First-principles data

| Crystal | Space group | System | expt. | Method | Remark | Result |
|---|---|---|---|---|---|---|
| GaTlTeS | No. 160 | free-standing 2D crystal, 4 layers | - | PBE+D3(BJ) | - | nearest-neighbor distance averaged over all atoms 2.604 Å; thickness excluding van der Waals radii 29.89 Å; average spacing between adjacent layers 8.210 Å |
| fcc Ni | - | (111)-oriented surface, 12.0 Å film | - | PBEsol | - | average DOS within approximately ±0.2 eV of the Fermi level 1.757 states/eV per atom; electron spin polarization in an energy window around E<sub>F</sub> -80.65 %; maximum local spin moment 0.648 Bohr magnetons |
| ZrHfSiGeO<sub>8</sub> | No. 119 | V<sub>O</sub><sup>0</sup> (next to 1 Ge), 36-atom cell, from the pure elements | - | r²SCAN | doubtful: it includes the strain energy of another functional's geometry | E<sub>form</sub> 3.87 eV |
| 3C-SiC | F-43m | (110) surface, 6.2 Å film, hydrogen-capped | bulk SiC (3C, F-43m): band gap 2.4 eV (indirect) | PBE | - | calculated bandgap 2.45 eV |
| C54 TiSi<sub>2</sub> | No. 70 | - | - | r²SCAN | - | average DOS within approximately ±0.4 eV of the Fermi level 0.325 states/eV per atom |
| SnSiGe<sub>2</sub> | No. 115 | V<sub>Si</sub><sup>0</sup>, 32-atom cell | - | r²SCAN | - | average outward breathing displacement of the defect's nearest neighbours -0.278 Å; largest displacement of a host atom 0.334 Å |
| NbTi<sub>2</sub>N<sub>3</sub> | No. 139 | (001)-oriented surface, 12.8 Å film | - | r²SCAN+rVV10 | doubtful: it includes the strain energy of another functional's geometry | surface formation energy 1.83 J/m^2 |
| Cu<sub>2</sub>Se | No. 63 | As<sub>Se</sub>, 12.5% As | - | r²SCAN | - | length of lattice vector a 3.973 Å; b-axis lattice constant 7.479 Å; unit-cell edge length c 7.180 Å; mean dopant-site bond length (CN = 5) 2.327 Å; volume change per atom -0.292 % |